r²SCAN+U predicts that monoclinic LiCeSn$_2$Br$_8$ [P2/m] has an average Bader volume of Li of 4.3 Å^3, an average Bader volume of Ce of 21.5 Å^3, an average Bader volume of Sn of 24.0 Å^3 and an average Bader volume of Br of 41.3 Å^3.
r2SCAN predicts that hexagonal KSrBO$_3$ [P6$_3$/mmc] has an average Bader volume of K of 19.6 Å^3, an average Bader volume of Sr of 16.9 Å^3, an average Bader volume of B of 1.7 Å^3 and an average Bader volume of O of 17.8 Å^3.
r2SCAN gives cubic Nb$_6$FeAl [Pm$\bar{3}$] an average Bader volume of Nb of 17.3 Å^3, an average Bader volume of Fe of 16.5 Å^3 and an average Bader volume of Al of 15.6 Å^3.
r2SCAN gives orthorhombic ordered Sr$_{0.5}$Ca$_{0.5}$Ag [Amm2] an average Bader volume of Sr of 22.2 Å^3, an average Bader volume of Ca of 17.4 Å^3 and an average Bader volume of Ag of 38.7 Å^3.
r2SCAN gives rhombohedral NaBa$_3$TaO$_6$ [R$\bar{3}$c] an average Bader volume of Na of 8.6 Å^3, an average Bader volume of Ba of 24.2 Å^3, an average Bader volume of Ta of 9.0 Å^3 and an average Bader volume of O of 15.4 Å^3.
r2SCAN predicts that orthorhombic ScCuAl$_2$ [Cmcm] has an average Bader volume of Sc of 11.8 Å^3, an average Bader volume of Cu of 25.1 Å^3 and an average Bader volume of Al of 14.0 Å^3.
r²SCAN+rVV10 predicts that orthorhombic C$_{10}$H$_8$Br$_2$CdN$_2$ [Pban] has an average Bader volume of N of 14.0 Å^3, an average Bader volume of H of 6.2 Å^3, an average Bader volume of Cd of 16.0 Å^3, an average Bader volume of C of 11.1 Å^3 and an average Bader volume of Br of 36.7 Å^3.
r2SCAN gives tetragonal Pd$_5$SiBi [P4/mmm] an average Bader volume of Pd of 17.1 Å^3, an average Bader volume of Si of 10.1 Å^3 and an average Bader volume of Bi of 19.2 Å^3.
r2SCAN gives orthorhombic Fe$_3$Ta$_2$Se$_8$ [Pbam] an average Bader volume of Fe of 12.3 Å^3, an average Bader volume of Ta of 13.2 Å^3 and an average Bader volume of Se of 27.9 Å^3.
r2SCAN predicts that tetragonal NiRuRh$_6$ [P4/mmm] has an average Bader volume of Ni of 10.5 Å^3, an average Bader volume of Ru of 13.2 Å^3 and an average Bader volume of Rh of 13.9 Å^3.
r2SCAN gives Zr4SnC2S [P-6m2] an average Bader volume of Zr of 13.5 Å^3, an average Bader volume of Sn of 29.3 Å^3, an average Bader volume of C of 15.1 Å^3 and an average Bader volume of S of 21.1 Å^3.
r²SCAN+rVV10 predicts that monoclinic LaAgSe$_2$ [P2$_1$/c] has an average Bader volume of Ag of 19.7 Å^3, an average Bader volume of La of 21.7 Å^3 and an average Bader volume of Se of 29.1 Å^3.
r2SCAN gives monoclinic Pd$_2$Pt$_3$Cu$_2$ [C2/m] an average Bader volume of Pd of 14.9 Å^3, an average Bader volume of Pt of 16.1 Å^3 and an average Bader volume of Cu of 10.7 Å^3.
r2SCAN predicts that Rb3PO3S [R3c] has an average Bader volume of Rb of 27.7 Å^3, an average Bader volume of P of 4.5 Å^3, an average Bader volume of O of 18.6 Å^3 and an average Bader volume of S of 38.2 Å^3.
r²SCAN+rVV10 gives tetragonal Ba$_2$SrMgO [P4/mmm] an average Bader volume of Ba of 33.3 Å^3, an average Bader volume of Sr of 24.7 Å^3, an average Bader volume of Mg of 54.6 Å^3 and an average Bader volume of O of 18.0 Å^3.
r2SCAN predicts that Ta6CrRu3 [P21/m] has an average Bader volume of Ta of 15.0 Å^3, an average Bader volume of Cr of 13.0 Å^3 and an average Bader volume of Ru of 18.6 Å^3.
r2SCAN predicts that monoclinic K$_2$MgPuS$_4$ [P2/m] has an average Bader volume of K of 20.9 Å^3, an average Bader volume of Mg of 6.2 Å^3, an average Bader volume of Pu of 18.8 Å^3 and an average Bader volume of S of 32.8 Å^3.
r2SCAN predicts that La2ZrAu3Al4 [P-4m2] has an average Bader volume of La of 23.0 Å^3, an average Bader volume of Zr of 18.3 Å^3, an average Bader volume of Au of 33.7 Å^3 and an average Bader volume of Al of 12.8 Å^3.
r²SCAN+rVV10 gives monoclinic Pb$_3$Cu$_2$I$_8$ [C2/m] an average Bader volume of Pb of 26.7 Å^3, an average Bader volume of Cu of 16.6 Å^3 and an average Bader volume of I of 47.4 Å^3.
r²SCAN+rVV10 gives Cs3AlSb2 [Ibam] an average Bader volume of Cs of 42.4 Å^3, an average Bader volume of Al of 12.1 Å^3 and an average Bader volume of Sb of 57.9 Å^3.
r2SCAN predicts that rhombohedral Mg$_3$Zr$_2$ [R$\bar{3}$m] has an average Bader volume of Mg of 20.0 Å^3 and an average Bader volume of Zr of 28.4 Å^3.
r2SCAN gives orthorhombic Ca$_8$AgAl$_2$ [Immm] an average Bader volume of Ca of 19.7 Å^3, an average Bader volume of Ag of 61.5 Å^3 and an average Bader volume of Al of 65.3 Å^3.
r²SCAN+rVV10 gives triclinic C$_{20}$H$_{18}$CoN$_6$O$_{10}$ [P$\bar{1}$] an average Bader volume of Co of 9.4 Å^3, an average Bader volume of C of 8.7 Å^3, an average Bader volume of O of 16.6 Å^3, an average Bader volume of N of 13.7 Å^3 and an average Bader volume of H of 4.2 Å^3.
r2SCAN predicts that tetragonal CaIr$_4$Si$_2$ [P4$_2$/mnm] has an average Bader volume of Ca of 12.2 Å^3, an average Bader volume of Ir of 19.0 Å^3 and an average Bader volume of Si of 10.9 Å^3.